r²SCAN+rVV10, averaged at 300 K predicts that LaIn2I5 [P2_1/m, monoclinic] has an avg. mh* of 0.50 mₑ.